crystal & space group & case & method & result \\
\hline
Cs2PdCl4 & P4/mmm & neutral Cl vacancy, 28-atom cell & PBE0@PBE & computed E$_{LUMO}$ − E$_{HOMO}$ 2.749 eV; total spin moment m$_s$ of the cell 1 Bohr magnetons; highest spin moment of any atom 0.602 Bohr magnetons \\
TaNbP$_2$ & Imm2, #44 & point defect Si$_\text{P}$ (site 3 of 6), doped with 16.7% silicon & AM05 & computed E$_{LUMO}$ − E$_{HOMO}$ 0.000 eV \\
Ge$_3$Si & R$\bar{3}$m, #166 & point defect Bi$_\text{Ge}$ (site 2 of 3), +1% (0001) biaxial strain ({111} of the parent cubic lattice), 1 out of 24 replaced & GFN1-xTB (tight binding) & computed E$_{LUMO}$ − E$_{HOMO}$ 0.000 eV \\
HfSn$_2$S$_5$Se & P3m1, #156 & point defect Cl$_\text{Se}$, sublattice concentration 1/4 & optB86b-vdW & computed E$_{LUMO}$ − E$_{HOMO}$ 0.000 eV \\
Pb$_4$S$_2$SeTe & P$\bar{1}$, #2 & neutral point defect S$_\text{Se}$, supercell of 32 atoms & DFT-LDA & computed E$_{LUMO}$ − E$_{HOMO}$ 0.187 eV \\
CdHgS$_2$ & P3m1, #156 & neutral point defect S$_\text{i}$, supercell of 36 atoms & DFT (PBEsol) & computed E$_{LUMO}$ − E$_{HOMO}$ 0.027 eV \\
SnGe & P3m1 & neutral Sn vacancy (site 1 of 4), 32-atom cell & DFT-LDA & computed E$_{LUMO}$ − E$_{HOMO}$ 0.000 eV \\
SnSi$_4$C$_5$ & R3m, #160 & point defect N$_\text{C}$ (site 3 of 5), doped with 20% nitrogen & DFT (r2SCAN) & computed E$_{LUMO}$ − E$_{HOMO}$ 0.000 eV \\
W$_3$MoS$_8$ & P$\bar{6}$m2, #187 & point defect Ta$_\text{W}$ (site 1 of 2), doped with 16.7% tantalum & DFT (PBE) & computed E$_{LUMO}$ − E$_{HOMO}$ 0.000 eV \\
Ge$_5$Sn$_3$ & P3m1, #156 & - & DFT-LDA & computed E$_{LUMO}$ − E$_{HOMO}$ 0.000 eV \\
HfTiSn$_2$S$_8$ & C2/m, #12 & - & DFT (PBE) & computed E$_{LUMO}$ − E$_{HOMO}$ 0.137 eV \\
GaSb & Cmc2$_1$, #36 & point defect Sn$_\text{Sb}$, 25% Sn doping, -1% biaxial strain in the (10$\bar{1}$0) plane & SCAN & computed E$_{LUMO}$ − E$_{HOMO}$ 0.000 eV \\
ZrTiS$_3$Se & P3m1, #156 & point defect P$_\text{Se}$, sublattice concentration 1/4 & DFT-LDA & computed E$_{LUMO}$ − E$_{HOMO}$ 0.000 eV \\
Ag$_2$Nb$_2$N$_3$F$_3$ & C2, #5 & point defect Co$_\text{Ag}$ (next to 3 F and 2 N), doped with 12.5% cobalt & r2SCANh & computed E$_{LUMO}$ − E$_{HOMO}$ 0.837 eV; total spin moment m$_s$ of the cell 2 Bohr magnetons; highest spin moment of any atom 1.952 Bohr magnetons \\
Ta3NbO10 & Pm & N substituting for O (site 8 of 10), 10% N & r2SCANh & computed E$_{LUMO}$ − E$_{HOMO}$ 1.288 eV \\
zinc blende BAs & - & point defect Sn$_\text{As}$, sublattice concentration 1/16 & DFT (PBE) & computed E$_{LUMO}$ − E$_{HOMO}$ 0.000 eV \\
MoSSe & P3m1 & In substituting for Mo (site 1 of 4), 1 in 12 & DFT-LDA & computed E$_{LUMO}$ − E$_{HOMO}$ 0.000 eV \\
β-Si$_3$N$_4$ & - & neutral point defect V$_\text{N}$ (site 1 of 2), supercell of 28 atoms & PBE+D3(BJ) & computed E$_{LUMO}$ − E$_{HOMO}$ 0.000 eV \\
In2PO5 & P-1 & N substituting for O (site 3 of 5), 1 in 20 & HSEsol & computed E$_{LUMO}$ − E$_{HOMO}$ 1.249 eV; total spin moment m$_s$ of the cell 1 Bohr magnetons; highest spin moment of any atom 0.072 Bohr magnetons \\
GaInAsSb & P3m1, #156 & neutral point defect V$_\text{As}$ (next to 4 In), supercell of 36 atoms & DFT (PBE) & computed E$_{LUMO}$ − E$_{HOMO}$ 0.000 eV \\
In2Ga2SbAs3 & R3m & neutral Ga-on-As antisite (next to 3 Ga and 1 In), 32-atom cell & DFT (PBE) & computed E$_{LUMO}$ − E$_{HOMO}$ 0.000 eV \\
Sn3N4 & I41/amd & In substituting for Sn (6-fold site), 1 in 12 & RPBE & computed E$_{LUMO}$ − E$_{HOMO}$ 0.000 eV \\
W$_3$MoS$_4$Te$_4$ & P3m1, #156 & neutral point defect V$_\text{W}$ (site 2 of 3), supercell of 36 atoms & DFT-LDA & computed E$_{LUMO}$ − E$_{HOMO}$ 0.000 eV \\
WSSe & - & neutral point defect W$_\text{S}$ in a sheet, supercell of 36 atoms & hybrid DFT (HSE06) & computed E$_{LUMO}$ − E$_{HOMO}$ 1.145 eV; total spin moment m$_s$ of the cell 2 Bohr magnetons; highest spin moment of any atom 1.482 Bohr magnetons \\